Calculated properties

Crystal & Case & Method & Remark & Mean phonon-defect scattering rate τ⁻¹ at 2 THz from the mass perturbation VM alone [ns⁻¹] & Mean phonon-defect scattering rate τ⁻¹ at 3 THz from the mass perturbation VM alone [ns⁻¹] & Mean phonon-defect scattering rate τ⁻¹ at 4 THz from the mass perturbation VM alone [ns⁻¹] & Mean phonon-defect scattering rate τ⁻¹ at 6 THz from the mass perturbation VM alone [ns⁻¹] & Mean phonon-defect scattering rate τ⁻¹ at 8 THz from the mass perturbation VM alone [ns⁻¹] & Mean phonon-defect scattering rate τ⁻¹ at 12 THz from the mass perturbation VM alone [ns⁻¹] \\
\hline
3C-SiC & Si-site Pb (Pb_{Si}), uncharged defects, concentration 1×10^20 cm^-3 & PBEsol (partly with r2SCAN force constants) + T-matrix and Boltzmann transport & the same calculation in r2SCAN missed its lab check; from a small supercell, whose images affect the defect strongly & 5.6 & 100 & 810 & 100 & 63 & 69 \\